Computed values

r²SCAN gives Ba4Bi3ReO12 (space group R3c) a calculated density of 7.34 g/cc, a formation energy ΔEcp relative to the most competing phases of 78 meV/atom and a cohesive energy Ec of 4.96 eV per atom.
r²SCAN predicts that Ti₂Mo₆Al (space group P-3m1) has a formation energy per atom of -0.13 eV per atom.
r²SCAN gives NbV₄O₄ (space group C2/m) a total magnetic moment per atom of 0.00 μ_B/atom.
r²SCAN gives KReO₃ (space group Cmmm) an average volume per atom of 12.7 Å³/atom.